[r2SCAN] Mo1 S8 Ta4 (P6₃/mmc, hexagonal): bulk modulus = 100 GPa
[r2SCAN] Y2AuSn (P21/m): plasma frequency = 3.04 eV, rms Fermi velocity = 3.41 ×10⁵ m/s, resistivity times mean free path = 20.3 ×10⁻¹⁶ Ω m², lowest plasma frequency = 2.01 eV, highest plasma frequency = 4.31 eV, resistivity times mean free path along best axis = 11.1 ×10⁻¹⁶ Ω m²